First-principles data

monoclinic MoO6Y2 was studied in DFT (r2SCAN), where its pressure coefficient of the band gap dE_g/dP equals -22.5 meV/GPa, its calculated derivative of the band gap with respect to ln V equals 2.81 eV, its calculated derivative of the smallest direct gap with respect to ln V equals 2.81 eV and its bulk modulus equals 124 GPa.